CrFCl2 [#71], +1% biaxial strain in the (001) plane / r2SCAN+rVV10 / cell volume per atom 18.8 Å3/atom
Ag2HfS2Se [#12], +1% uniaxial strain along [010] / HSE06 / cell volume per atom 23.2 Å3/atom
BiTlSeTe [#187] / r2SCAN / C13 24.36 GPa / C33 53.37 GPa / C44 19.26 GPa / VRH Poisson's ratio 0.291 / longitudinal wave speed cL in a polycrystal 2.737 km s⁻¹ / transverse elastic wave velocity in the polycrystal 1.487 km s⁻¹
W3Ru2Ni [#123] / PBEsol / C33 448.3 GPa / C44 169.1 GPa / VRH Poisson's ratio 0.304 / longitudinal wave speed cL in a polycrystal 5.561 km s⁻¹ / transverse elastic wave velocity in the polycrystal 2.950 km s⁻¹ / Debye temperature from elastic constants 406.8 K
Cs2TiCl2Br4 [#139] / r2SCAN (remark: doubtful) / electron effective mass m* 2.25 mₑ
MoWRh2Co4 [#38] / r2SCAN (remark: doubtful) / cell volume per atom 12.6 Å3/atom
Pt3Ni4 [#146] / PET-OMat-S (machine-learned potential) / C44 62.53 GPa / VRH Poisson's ratio 0.343 / longitudinal wave speed cL in a polycrystal 4.556 km s⁻¹ / transverse elastic wave velocity in the polycrystal 2.228 km s⁻¹ / Debye temperature from elastic constants 316.5 K
Ge6SnSSe6 [#160] / PBEsol (remark: doubtful: it relaxed to a cell whose proportions differ from the given one's by over 8%) / C44 36.12 GPa / VRH Poisson's ratio 0.247 / longitudinal wave speed cL in a polycrystal 3.931 km s⁻¹ / transverse elastic wave velocity in the polycrystal 2.279 km s⁻¹ / Debye temperature from elastic constants 268.3 K
lutetium pyrosilicate (Lu2Si2O7) [#12] / PBEsol / hole eff. mass (directional harmonic avg.) 2.732 mₑ
Cu3AsSe4 [#215], -3% uniaxial strain along [001] / HSE06 / density of states within about 0.2 eV of the Fermi energy 0.161 states/eV per atom
C3H5I5NNb [#33] / rVV10 (remark: doubtful) / electron effective mass m* 3.38 mₑ
Cd3S2Se [#115] / PET-OMat-S+D3(BJ) (machine-learned potential) / cell volume per atom 26.3 Å3/atom
Pb2VO4 [I4/mmm], on the lattice of Ba2VO4 / PBEsol+DMFT / highest long-lived on-site d-electron moment in the paramagnetic (PM) phase 0.769 Bohr magnetons / maximum equal-time d-shell moment 1.583 Bohr magnetons / quasiparticle mass renormalization 2.139
Ti3Cr2C2N3 [#107] / r2SCAN / density ρ 5.479 g/cm³ / mean NN distance 2.076 Å / a-axis length 2.999 Å / c 21.14 Å / average distance from the Ti site to its 6 nearest neighbors 2.122 Å
C6H4BCl3N2Te [C2/m] / rVV10 / electron effective mass m* 2.10 mₑ
Mg3Y2Co2 [Cmmm] / r2SCAN / maximum distance from Co to its first-shell neighbors 2.221 Å
Cs2PdHgBr6 [I4/mmm], -1% uniaxial strain along [100] / evGW0@PBEsol / calculated Eg^dir 2.567 eV
Mn3CoGa4 [P4/mmm], -1% biaxial strain in the (110) plane / PBEsol / density of states within about 0.2 eV of the Fermi energy 0.434 states/eV per atom / DOS spin polarization near EF -21.91 % / largest single-site spin moment (m_max) 2.351 Bohr magnetons / E(ε) − E(0) 1.913 meV per atom / average in-plane stress (σxx + σyy)/2 (tensile > 0) -2.369 GPa
Rh3Ni3Ag2Al8 [#123] / SCAN (remark: doubtful: it includes the strain energy of another functional's geometry) / ΔHf -0.75 eV per atom
SnSi5 [R32] / PBEsol / ΔHf 0.08 eV per atom
BeHgSiSe4 [#82] / r2SCAN / cell volume per atom 23.7 Å3/atom
ordered CdS0.2Se0.8 [#87] / PET-OMat-S (machine-learned potential) / ΔHf -0.48 eV per atom
MoSeTe [#8], -1.5% biaxial strain in the (100) plane / LDA / cell volume per atom 21.8 Å3/atom
Nb2MoWSe10 [#115] / HSE06 / density of states within about 0.4 eV of the Fermi energy 0.281 states/eV per atom